Simulation summary

Calculations on gaseous BCl3(py) (py: pyridine) with PBE0-D3(BJ) yield an interatomic distance between the central boron atom and the chlorine atom of the ligand of 1.827 Å, an interatomic distance between the central boron atom and the nitrogen atom of the ligand of 1.615 Å, a q_IAO of the central B of 0.13 e and a Bader charge of the central B atom of 2.05 e. With PBE0-D3(BJ), we obtain for gaseous BCl3(PMe3) an interatomic distance between the central boron atom and the chlorine atom of the ligand of 1.838 Å, an interatomic distance between the central boron atom and the phosphorus atom of the ligand of 1.958 Å, a q_IAO of the central B of -0.10 e and a Bader charge of the central B atom of 1.78 e. Calculations on gaseous BCl3(NCMe) (NCMe: acetonitrile) with PBE0-D3(BJ) yield an interatomic distance between the central boron atom and the chlorine atom of the ligand of 1.823 Å, an interatomic distance between the central boron atom and the nitrogen atom of the ligand of 1.577 Å, a q_IAO of the central B of 0.14 e and a Bader charge of the central B atom of 2.08 e. With ωB97X-D3(BJ), we obtain for the transition state for gas-phase ligand exchange between BCl₃ and SiH₂I₂ to give BCl₂I and SiH₂ClI (on the singlet surface) an interatomic distance R(B-Cl) of the cleaving bond of 1.97 Å, a bond order (Mayer) of the B–Cl bond undergoing cleavage of 0.79, an interatomic distance R(Si-I) of the cleaving bond of 2.75 Å, a bond order (Mayer) of the Si–I bond undergoing cleavage of 0.64, a r(B–I) for the bond being formed of 2.26 Å and a forming-bond B-I Mayer BO of 0.90. Calculations on the association complex formed by CuCl and BH₃ in the gas phase before they exchange ligands to yield CuH and BH₂Cl (multiplicity: singlet) with ωB97X-D3(BJ) yield a r(B–Cl) for the bond made in the reaction of 4.14 Å and a Mayer bond order (MBO) of the B–Cl bond created during the reaction of 0.05. With ωB97X-D3(BJ), we obtain for an intermediate formed when MoO₂Cl₂ undergoes gas-phase ligand exchange with BH₃ to yield MoH(O)₂Cl and BH₂Cl (spin singlet, original and newly formed bonds coexisting) a r(B–Cl) for the bond made in the reaction of 1.93 Å and a Mayer bond order (MBO) of the B–Cl bond created during the reaction of 0.73. Calculations on gaseous BCl(NH2) (name: amidochloroboron) with ωB97X-D3(BJ) yield a B–Cl distance of 1.752 Å, a B–N distance of 1.382 Å and a θ(Cl–B–N) of 124 °. Calculations on gaseous BCl2(O2CH) (name: dichloro(formato)borane) with ωB97X-D3(BJ) yield a center–ligand internuclear distance R(B–Cl) of 1.745 Å, a shortest B–O bond length (central atom to ligand) of 1.368 Å, a maximum centre-to-ligand B–O distance of 2.924 Å, a Cl-B-Cl bond angle of 120 °, a θ_min(Cl–B–O) of 81 ° and a widest Cl–B–O angle of 150 °. Calculations on the homogeneous gas reaction in which BCl₃ and SiH₂I₂ swap ligands to yield BCl₂I and SiH₂ClI with ωB97X-D3(BJ) yield an internuclear separation of the reacting B–Cl bond in the first reactant of 1.74 Å, a Mayer bond order of the reacting B-Cl bond in the first reactant of 1.33, a q(B) (Hirshfeld, reactant 1) of 0.16 e, a Si–I interatomic distance for the bond undergoing reaction in the second reactant of 2.41 Å, a Mayer bond index for the Si-I bond that reacts in the second reactant of 1.18 and a q_Hirshfeld(Si) in reactant 2 of 0.24 e. With PBE0-D3(BJ), we obtain for gaseous [BCl2(NEt2)]2 an interatomic distance between the central boron atom and the chlorine atom of the ligand of 1.831 Å, a shortest B-N bond length (center to ligand) of 1.610 Å, a longest B-N bond length, centre to ligand of 1.618 Å, a q_IAO of the central B of 0.21 e, a Bader charge of the central B atom of 2.08 e and a distance between the two central atoms of 2.200 Å. With ωB97X-D3(BJ), we obtain for the TS of the silylation BCl₃(g) + SiH₄(g) → BCl₂SiH₃(g) + HCl(g) (on the singlet surface) an interatomic distance R(B-Cl) of the cleaving bond of 2.19 Å, a bond order (Mayer) of the B–Cl bond undergoing cleavage of 0.60, an interatomic distance R(H-Si) of the cleaving bond of 1.94 Å, a bond order (Mayer) of the H–Si bond undergoing cleavage of 0.21, a r(B–Si) for the bond being formed of 2.13 Å and a forming-bond B-Si Mayer BO of 0.72. Calculations on B(CH₃)₃ + HCl → BCl(CH₃)₂ + CH₄ (gas-phase protonolysis) with ωB97X-D3(BJ) yield a B-Cl bond length in the first product (bond formed by the reaction) of 1.78 Å, a MBO(B–Cl) for the new bond in the first product of 1.27, a Hirshfeld atomic charge of boron in product 1 of 0.20 e, a d(H–C) of the new bond in the second product of 1.10 Å and a second-product Mayer bond order for the newly created H–C bond of 1.00. With ωB97X-D3(BJ), we obtain for gaseous BCl2(StBu)⁻ (doublet, anion of: (tert-butanethiolato)dichloroborane) a center–ligand internuclear distance R(B–Cl) of 1.847 Å, a B–S distance of 1.821 Å, a Cl-B-Cl bond angle of 111 ° and a θ(Cl–B–S) of 120 °. Calculations on gaseous BCl(NH3) (name: amminechloroboron) with ωB97X-D3(BJ) yield a B–Cl distance of 1.815 Å, a B–N distance of 1.696 Å and a θ(Cl–B–N) of 99 °. With ωB97X-D3(BJ), we obtain for an intermediate formed when WO₂Cl₂ undergoes gas-phase ligand exchange with BH₃ to yield WH(O)₂Cl and BH₂Cl (spin singlet, original and newly formed bonds coexisting) a r(B–Cl) for the bond made in the reaction of 1.94 Å and a Mayer bond order (MBO) of the B–Cl bond created during the reaction of 0.76. With ωB97X-D3(BJ), we obtain for the exit-channel complex of the gas-phase BCl₃ + AlH(CH₃)₂ → BHCl₂ + Al(CH₃)₂Cl ligand exchange (multiplicity: singlet) a B-Cl bond length (bond that breaks during the reaction) of 1.96 Å, a MBO of the B–Cl bond that breaks in the reaction of 0.79, an Al-H bond length (bond that breaks during the reaction) of 3.84 Å, a MBO of the Al–H bond that breaks in the reaction of 0.00, a r(B–H) for the bond made in the reaction of 1.19 Å and a Mayer bond order (MBO) of the B–H bond created during the reaction of 0.97.